Computed values

Crystal & Case & Functional & Remark & Result \\
\hline
reaction MoCp(CO)(NO)* → MoCp(CO)* + NO* on Mo(321) & - & harmonic transition-state theory on r2SCAN+rVV10//rev-vdW-DF2 & the same calculation in rev-vdW-DF2 missed its lab check on barriers & log₁₀ of the forward rate constant k_f (s⁻¹) at 200 °C 8.2; log₁₀ of the forward rate constant k_f (s⁻¹) at 300 °C 9.0; log₁₀ of the forward rate constant k_f (s⁻¹) at 400 °C 9.6; log10 of the reverse reaction rate per site in s⁻¹ at unit coverages and 300 °C 5.6 \\
loss of one F atom from adsorbed RuOF4 to the Ru(0001) surface, leaving RuOF3* and F*, at a boron precoverage of 23.6 atoms per nm² & lateral cell area: 1.02 nm² & harmonic transition-state theory on rev-vdW-DF2 & this method missed its lab check on clean surfaces' barriers; it may split as it lands; the layer has a lower arrangement that the search missed; the search may have missed a lower arrangement of the layer; may be too fast, as any rise to the separated fragments isn't counted & log₁₀ of the forward rate constant k_f (s⁻¹) at 200 °C 9.3; log₁₀ of the forward rate constant k_f (s⁻¹) at 300 °C 9.8; log₁₀ of the forward rate constant k_f (s⁻¹) at 400 °C 10.2 \\